Simulation summary

compound; system; method; remark; weakest principal silicon-29 hyperfine coupling [MHz]; ²⁹Si principal hyperfine coupling constant (intermediate in magnitude) [MHz]; largest-magnitude principal component of A(²⁹Si) [MHz]
4H-SiC; Tc_Si, 4H polytype, charge +1, spin 1, on the quasi-cubic site of Si, about C3v symmetry, nucleus: Si with 4 C at 1.88 to 1.90 Å, 3.15 Å from the atom with the most spin, mean of 9 alike; HSE06; the isotropic part lacks core polarization; -17.4; -17.6; -23.5